Task: estimate the TPSS result for La<sub>3</sub>NbO<sub>7</sub> (space group #63) (+2.4% uniaxial strain along [100], other dimensions held).
Answer: calculated E<sub>g</sub> (direct) 3.248 eV

Task: estimate the vdW-DF-C09 result for cadmium antimonide (space group #61) (remark: doubtful: the gap is so narrow that the bands may be crossed or inverted).
Answer: calculated E<sub>g</sub> (direct) 0.266 eV

Task: estimate the HSE06@PBE result for NaLiTaNbO<sub>6</sub> (space group #146) (+2.4% biaxial strain in the (0001) plane).
Answer: calculated E<sub>g</sub> (direct) 4.970 eV

Q: What does HSE06@PBE give for Ba<sub>2</sub>ZrPbO<sub>6</sub> (space group #123) (+2% uniaxial strain along [110])?
A: The calculated E<sub>g</sub> (direct) is 2.147 eV.

Q: What does GLLB-SC give for TaNbO<sub>5</sub> (space group #8) (-1.5% biaxial strain in the (001) plane)?
A: The calculated E<sub>g</sub> (direct) is 5.495 eV.

Q: What does HSE06@PBE give for Li<sub>7</sub>NbO<sub>6</sub> (space group #146) (+1% biaxial strain in the (0001) plane)?
A: The calculated E<sub>g</sub> (direct) is 6.074 eV.

Q: What does PBE0@PBE give for InAl<sub>2</sub>PAs<sub>2</sub> (space group #8)?
A: The calculated E<sub>g</sub> (direct) is 2.646 eV.

Task: estimate the r2SCAN result for cubic zirconium oxysulfide.
Answer: calculated E<sub>g</sub> (direct) 3.510 eV